Computed values

formula; space group; case; theory; remark; result
Sn3Ge5; P-4m2, no. 115; biaxial ε∥ = -0.75%, (110) plane; HISS; -; V/N 26.4 Å³ per atom
AgAu2TeSe3Br; Cm, no. 8; -; DFT (r2SCAN); doubtful; electron band mass 0.28 m0
GaInN2; Pmn21, no. 31; with the lattice vectors of ScInN2; DFT (r2SCAN); -; "average nearest-neighbor distance 2.062 Å; average distance from the Ga site to its 4 nearest neighbors 2.059 Å"
FrTl2NbSe4; I-42m, no. 121; -; DFT (PBEsol); -; "ε∞ (isotropic average) 6.657; n∞ (orientational average) 2.580; optical anisotropy Δn (ne − no) -0.454"
TiZrSi2; C2/m, no. 12; -; DFT (PBEsol); without LO-TO splitting; highest phonon wavenumber at q = 0 (without LO–TO splitting) 373 1/cm
Ag2Rh5; I4/mmm, no. 139; uniaxial [001] strain of +3%; PET-OMat-S (machine-learned potential); without LO-TO splitting; highest phonon wavenumber at q = 0 (without LO–TO splitting) 213 1/cm
NaAlGeO4; I-4, no. 82; -; DFT (r2SCAN); -; "frequency of the lowest Γ-point optical mode (negative values denote imaginary frequencies) 128.0 1/cm; ε∞ (isotropic average) 2.501; n∞ (orientational average) 1.581; optical anisotropy Δn (ne − no) 0.012"
SrLiSF; P4/nmm, no. 129; -; BEEF-vdW; -; Debye temperature from elastic constants 376.8 K
Ta2NbWSe6; R3, no. 146; -; DFT (LDA); doubtful: it includes the strain energy of another functional's geometry; formation enthalpy -0.53 eV per atom
Ba2Au; R-3m, no. 166; -; PET-OMAD-S (machine-learned potential); -; compression modulus 13 GPa
Be2SbN3; Cmc21, no. 36; -; r2SCAN+rVV10; -; computed VBM–CBM gap 2.30 eV
A15 Ti3Ir; -; biaxial ε∥ = +3.6%, (001) plane; DFT (PBEsol); -; frequency of the lowest Γ-point optical mode (negative values denote imaginary frequencies) 108.9 1/cm
Al4BAs3Bi2; R3m, no. 160; with the lattice vectors of Al4BAs3Sb2; hybrid DFT (HSE06); -; mean density of states in a window of roughly ±0.2 eV centred on EF 0.053 states/eV per atom
ScBiO3; C2/m, no. 12; -; DD-r2SCANH; -; computed Eg^dir 4.597 eV
KAl2BiO6; R3, no. 146; external pressure of 8 GPa; r2SCAN+D3(BJ); -; computed Eg^dir 0.735 eV
Sb3GaP4; P3m1, no. 156; -; WC; doubtful: it includes the strain energy of another functional's geometry; formation enthalpy 0.15 eV per atom
Sc3Y2GaN6; P-6m2, no. 187; -; r2SCAN+D3(BJ); without LO-TO splitting; highest phonon wavenumber at q = 0 (without LO–TO splitting) 787 1/cm
ZrTiAg; P4/nmm, no. 129; -; EAM (force field); -; V/N 19.7 Å³ per atom
PbSi3C3Sn; Pm, no. 6; -; PET-OMAD-S (machine-learned potential); doubtful: it relaxed to a cell whose proportions differ from the given one's by over 8%; V/N 15.1 Å³ per atom
WAg5; R32, no. 155; -; SOGGA; -; frequency of the lowest Γ-point optical mode (negative values denote imaginary frequencies) 68.60 1/cm
Sn2Sb2Te4Se; Cm; -; DFT (PBEsol); -; formation enthalpy -0.17 eV per atom
Sn2GeSi; P3m1, no. 156; biaxial ε∥ = +1.5%, (11-20) plane; DFT (r2SCAN); -; "unit-cell edge length a 4.282 Å; cell length c 7.267 Å; density 4.930 g/cm3; average nearest-neighbor distance 2.603 Å; shortest Sn–X distance (X in the first shell) 2.627 Å; maximum first-shell bond length around tin 2.752 Å"
InGa5AlAs7; R3m; -; r2SCAN+SOC; -; formation enthalpy -0.46 eV per atom
Fe4AsP3Te4; P1, no. 1; -; hybrid DFT (HSE06); -; "density 7.515 g/cm3; average nearest-neighbor distance 2.328 Å; unit-cell edge length a 5.979 Å; unit-cell parameter b 6.036 Å; cell length c 6.036 Å; mean P–neighbor distance (3 nearest neighbors) 2.233 Å"
InGaBP3; P3m1, no. 156; -; MACE-MPA-0 (machine-learned potential); -; "elastic modulus C44 32.39 GPa; ν_VRH 0.312; empirically predicted hardness HV 4.983 GPa; longitudinal sound velocity vl (polycrystalline) 5.426 km/s; polycrystalline transverse sound velocity 2.833 km/s; Debye temperature from elastic constants 351.2 K"
NbRuNiCu; P-1, no. 2; -; r2SCAN+rVV10; -; mean density of states in a window of roughly ±0.4 eV centred on EF 0.384 states/eV per atom
LiTiPdTl; F-43m, no. 216; -; DFT (PBEsol); -; formation enthalpy -0.34 eV per atom
SbNO; Cc, no. 9; -; DFT (PBEsol); without LO-TO splitting; highest phonon wavenumber at q = 0 (without LO–TO splitting) 843 1/cm
V4C2As3P; Pm; -; r2SCAN+D3(BJ); -; "mean density of states in a window of roughly ±0.4 eV centred on EF 0.566 states/eV per atom; VRH shear modulus G 21.92 GPa; E_VRH 59.71 GPa; highest phonon frequency at q = 0 for the cell used in the calculation 692.8 1/cm; ν_VRH 0.362"
hexagonal yttrium oxide sulfide; P-3m1, no. 164; -; DFT (PBEsol); -; formation enthalpy -3.30 eV per atom
Sc3AlSi2; Immm, no. 71; [100]–[010] shear strain: +1.12%; SevenNet-0 (machine-learned potential); -; "E_strained − E_unstrained 0.378 meV atom⁻¹; shear stress τ 0.572 GPa"
Pb2CdSn2S5; R-3m, no. 166; biaxial ε∥ = +0.75%, (0001) plane; PET-MAD-S 1.6 (machine-learned potential); -; "E_strained − E_unstrained 0.694 meV atom⁻¹; ⟨σ∥⟩ (tension positive) 0.598 GPa"